crystal, system, theory, remark, "O 1s binding energy shift in the initial-state approximation, relative to the O mean in the pristine film [eV]", initial-state ΔBE(O 1s) vs. the same atom without the defect [eV]
amorphous Ga-Zn oxide (Ga:Zn = 5:1), "O atom (bonded to 3 Ga and 1 Zn; 2.49 Å from the defect) at an O vacancy holding one H (charge -1; as H on metal; the missing O was bonded to 3 Ga; nearest metals Ga at 1.6 Å, Ga at 1.8 Å, Ga at 2.1 Å, Ga at 3.4 Å and Ga at 3.4 Å)", r²SCAN, "not checked against measurements; a learned potential made the glass; metals trap two of the electrons, and in HSE06 such forms are almost never as stable as charge +1; without the cell's charged background, about 0.2 eV higher per unit of positive charge; with the core hole its sign may differ", 0.08, -0.20
amorphous In-Ga-Zn oxide (In:Ga:Zn = 3:1:2), "O atom (bonded to 2 In and 1 Ga; 3.25 Å from the defect) at interstitial H (charge +1; as a hydroxyl; nearest metals Zn at 2.4 Å, In at 2.5 Å, Ga at 2.6 Å, Ga at 2.9 Å and In at 2.9 Å)", r²SCAN, "not checked against measurements; a learned potential made the glass; includes a lasting rearrangement of the glass; without the cell's charged background, about 0.2 eV higher per unit of positive charge; with the core hole its sign may differ", -0.61, -0.59
amorphous InGaZnO4 (a-InGaZnO4), "O atom (bonded to 2 In and 1 Ga; 3.38 Å from the defect) at an O vacancy holding one H (charge -1; as H on metal; the missing O was bonded to 1 In, 1 Ga and 1 Zn; nearest metals In at 1.6 Å, Ga at 1.7 Å, Zn at 2.5 Å, Zn at 2.7 Å and Ga at 3.7 Å)", r²SCAN, "not checked against measurements; a learned potential made the glass; metals trap two of the electrons, and in HSE06 such forms are almost never as stable as charge +1; without the cell's charged background, about 0.2 eV higher per unit of positive charge; with the core hole its sign may differ", -0.05, -0.31
amorphous In-Ga-Zn oxide (In:Ga:Zn = 1:3:2), "O atom (bonded to 2 In and 1 Ga; 3.69 Å from the defect) at an O vacancy (charge 0; the missing O was bonded to 2 Ga and 1 Zn; nearest metals Ga at 1.6 Å, Ga at 1.7 Å, Zn at 1.8 Å, Ga at 3.7 Å and Zn at 3.9 Å)", r²SCAN, not checked against measurements; a learned potential made the glass; with the core hole its sign may differ, -0.84, 0.06
a-InGaO (In:Ga = 1:1), "O atom (bonded to 1 In and 2 Ga; 2.54 Å from the defect) at an O vacancy holding one H (charge -1; as H on metal; the missing O was bonded to 1 In and 2 Ga; nearest metals In at 1.5 Å, Ga at 1.7 Å, Ga at 2.7 Å, Ga at 3.5 Å and In at 3.7 Å)", r²SCAN, "not checked against measurements; a learned potential made the glass; metals trap two of the electrons, and in HSE06 such forms are almost never as stable as charge +1; without the cell's charged background, about 0.2 eV higher per unit of positive charge; with the core hole its sign may differ", 0.03, 0.05
amorphous oxide with a metal composition of In:Ga:Zn = 2:1:1, "O atom (bonded to 1 In, 1 Ga and 1 Zn; 3.75 Å from the defect) at an O vacancy (charge +2; the missing O was bonded to 2 In and 2 Zn; nearest metals Zn at 1.8 Å, Zn at 2.1 Å, In at 2.3 Å, In at 2.7 Å and Ga at 3.3 Å)", r²SCAN, "not checked against measurements; a learned potential made the glass; includes a lasting rearrangement of the glass; without the cell's charged background, about 0.2 eV higher per unit of positive charge; with the core hole its sign may differ", 0.07, 0.20
amorphous oxide with a metal composition of In:Ga:Zn = 5:1:3, "O atom (bonded to 3 In; 3.67 Å from the defect) at interstitial H (charge -1; as H on metal; nearest metals Zn at 1.7 Å, Zn at 1.8 Å, Zn at 1.9 Å, In at 3.3 Å and In at 3.3 Å)", r²SCAN, "not checked against measurements; a learned potential made the glass; usually not the lowest form at this charge; without the cell's charged background, about 0.2 eV higher per unit of positive charge; with the core hole its sign may differ", -0.34, -0.18
amorphous oxide with a metal composition of In:Ga:Zn = 1:3:6, "O atom (bonded to 1 In, 1 Ga and 1 Zn; 2.71 Å from the defect) at interstitial H (charge +1; as a hydroxyl; nearest metals Zn at 2.5 Å, In at 2.5 Å, Zn at 2.8 Å, In at 2.8 Å and Zn at 2.8 Å)", r²SCAN, "not checked against measurements; a learned potential made the glass; without the cell's charged background, about 0.2 eV higher per unit of positive charge; with the core hole its sign may differ", -0.64, -0.01